Task: estimate the PBE+D3(BJ) result for Hf$_3$SSe$_5$ in P3m1.
Answer: a-axis length 3.696 Å, unit cell dimension c 18.08 Å, ρ 7.473 g/cc, mean nearest-neighbor separation 2.637 Å, min. Se–1NN distance 2.662 Å and maximum first-shell bond length around selenium 2.677 Å